First-principles data

a GaSb (110) [F4̄3m]/SrNb₂O₆ (010) [P2₁/c] junction was studied in r2SCAN+rVV10, where its separation work equals 0.336 J/m^2, its smallest cross-interface atomic separation equals 1.92 angstrom and its interface dipole potential equals 0.641 eV.

Within r2SCAN+rVV10 with HSE06 band edges, I4/mmm Ba2ZrO4(110) on Pnma Sb2S3(101) is found to have a valence-band edge of Ba₂ZrO₄ above that of Sb₂S₃ of -0.790 eV and a conduction-band edge of Ba₂ZrO₄ above that of Sb₂S₃ of 2.04 eV.

Within r2SCAN+rVV10, an Al (110) [Fm3̄m]/SrMoO₄ (001) [I4₁/a] junction, fit 2 (remark: this method failed a lab check: work of separation) is found to have a separation work of 0.926 J/m^2.

Within DFT (r2SCAN), the interface between Tl and InP (110) is found to have a γ_int of 0.592 J/m^2.

Within HSE06 with r2SCAN's spin-orbit shift, a bilayer with BiOCl on top of HfNCl is found to have a calculated Eg(HfNCl) of 3.37 eV and a calculated Eg(BiOCl) of 3.51 eV.

Within r2SCAN+rVV10, a TiSi₂ (001) [Fddd]/Pd₃Te₂ (010) [Cmcm] junction is found to have a separation work of 2.69 J/m^2, a smallest cross-interface atomic separation of 2.29 angstrom and a junction contact potential of -0.793 eV.

Within r2SCAN+rVV10, P63/mmc Hf(0001) on P63/m Si3N4(10-10), fit 2 (remark: this method failed a lab check: work of separation) is found to have a separation work of 3.86 J/m^2.

Within r2SCAN+rVV10, a BaCu₂O₂ (100) [I4₁/amd]/AlAs (110) [F4̄3m] junction is found to have a separation work of 0.915 J/m^2, a smallest cross-interface atomic separation of 1.78 angstrom and an interface dipole potential of -1.42 eV.

the interface of In₀.₀₆₂₅Al₀.₁₈₇₅Ga₀.₇₅N with GaN grown on ZnO(0001) was studied in HSE06+SOC (remark: this method failed a lab check: barrier for holes), where its valence-band edge of In₀.₀₆₂₅Al₀.₁₈₇₅Ga₀.₇₅N above that of GaN equals -0.123 eV.

a BaTiO₃ (100) [Amm2]/SnF₃ (100) [Fm3̄m] junction was studied in r2SCAN+rVV10, where its smallest cross-interface atomic separation equals 2.01 angstrom.

RbErO₂ (101̄4) [R3̄m] deposited on GeTe (112̄0) [R3m], fit 2 was studied in r2SCAN+rVV10 with HSE06 band edges (remark: 4f levels left out), where its valence-band edge of RbErO₂ above that of GeTe equals -2.25 eV.

a ThRh₃ (100) [Pm3̄m]/TlCl (110) [Pm3̄m] junction was studied in r2SCAN+rVV10, where its smallest cross-interface atomic separation equals 2.41 angstrom and its interface dipole potential equals 0.573 eV.

Within r2SCAN+rVV10, a TiW (100) [Fd3̄m] [bcc (100)]/SiO₂ (011̄1) [P3₂21] junction is found to have a smallest cross-interface atomic separation of 1.95 angstrom.

RaCu₂O₂ (space group I4₁/amd) was studied in DFT (r2SCAN), where its bulk modulus B equals 73 GPa.

Within an estimate of the branch point (r2SCAN), Cd₂Ge₂AsP₃ (space group C2) is found to have a charge neutrality level (CNL) measured from the top of the valence band of 0.16 eV.

a WSe₂ (0001) [P6₃/mmc]/NaCl (100) [Fm3̄m] junction was studied in r2SCAN+rVV10, where its separation work equals 0.243 J/m^2, its smallest cross-interface atomic separation equals 3.61 angstrom and its interface dipole potential equals 0.0290 eV.

a bilayer with PtS₂ on top of In2Se3-oct was studied in r2SCAN+rVV10 with HSE06 band edges, where its conduction-band edge of PtS₂ above that of In₂Se₃-oct equals 1.10 eV.

Within r2SCAN with HSE06 band edges, Ru2Si on Si(111) is found to have an n-type barrier height of 0.660 eV and a p-type barrier height of 0.459 eV.

Na₃OCl (100) [Pm3̄m] deposited on SnO₂ (100) [P4₂/mnm] was studied in r2SCAN+rVV10 with HSE06 band edges, where its valence-band edge of Na₃OCl above that of SnO₂ equals 0.694 eV and its conduction-band edge of Na₃OCl above that of SnO₂ equals 1.50 eV.

monolayer GeSe on Co(10-10) was studied in r2SCAN+rVV10 (remark: the sheet didn't stay whole), where its unrelaxed interfacial cleavage energy equals 3.07 J/m^2, its contact work function equals 4.83 eV and its E_vac(with sheet) − E_vac(without sheet) equals -0.214 eV.

Within r2SCAN+rVV10 with HSE06 band edges, NaO (0001) [P6̄2m] deposited on MoTe₂ (0001) [P6₃/mmc] is found to have a valence-band edge of NaO above that of MoTe₂ of 0.146 eV and a conduction-band edge of NaO above that of MoTe₂ of 2.91 eV.

Within r2SCAN+rVV10, Fm-3m Ag(110) on I4/mmm Li2CN2(101) is found to have a smallest cross-interface atomic separation of 2.44 angstrom and an interface dipole potential of 1.36 eV.

a NbSe₂ (0001) [P6₃/mmc]/Pt₂Si₃ (0001) [P6₃/mmc] junction, fit 2 was studied in r2SCAN+rVV10, where its separation work equals 1.13 J/m^2, its smallest cross-interface atomic separation equals 2.64 angstrom and its junction contact potential equals 1.06 eV.

Within r2SCAN+rVV10 with HSE06 band edges, Na₂O (111) [Fm3̄m] contacted by Ti₂GaN (0001) [P6₃/mmc] (remark: this method failed a lab check: a barrier's change between two metals on one substrate) is found to have an n-type barrier height of 2.39 eV and a p-type barrier height of 1.20 eV.

C2/m TaAs2(10-1) on F-43m ScPtSb(110) was studied in r2SCAN+rVV10, where its smallest cross-interface atomic separation equals 2.48 angstrom and its interface dipole potential equals 1.03 eV.

a VIr₃ (111) [Pm3̄m]/TaNi₂ (110) [I4/mmm] junction, fit 2 was studied in r2SCAN+rVV10, where its separation work equals 5.43 J/m^2, its smallest cross-interface atomic separation equals 2.61 angstrom and its junction contact potential equals 0.655 eV.

Within r2SCAN+rVV10, ML SnS₂ in contact with W (100) (remark: the sheet didn't stay whole) is found to have an unrelaxed interfacial cleavage energy of 8.34 J/m^2, an equilibrium interlayer distance deq of 1.39 angstrom, a contact work function of 4.19 eV and an E_vac(with sheet) − E_vac(without sheet) of 1.64 eV.

CdZnTe₂ (100) [P4̄m2] [zincblende (110)] deposited on Sb₂S₃ (100) [Pnma] was studied in r2SCAN+rVV10 with HSE06 band edges, where its valence-band edge of CdZnTe₂ above that of Sb₂S₃ equals 0.707 eV and its conduction-band edge of CdZnTe₂ above that of Sb₂S₃ equals 0.451 eV.

Within r2SCAN+rVV10, Cmcm La3TaO7(100) on Fdd2 Ag2O3(010) is found to have a separation work of 1.92 J/m^2, a smallest cross-interface atomic separation of 2.01 angstrom and an interface dipole potential of -3.27 eV.

a bilayer with PtTeSe on top of ZrSe₂ was studied in r2SCAN+rVV10 with HSE06 band edges (remark: this method failed a lab check: barrier for holes), where its valence-band edge of ZrSe₂ above that of PtTeSe equals -0.298 eV.

Within r2SCAN+rVV10, F-43m AgI(110) on P3121 BiPO4(10-10) is found to have a smallest cross-interface atomic separation of 2.42 angstrom.

the interface between YAs and AlSb (110) was studied in DFT (r2SCAN), where its γ_int equals 0.758 J/m^2.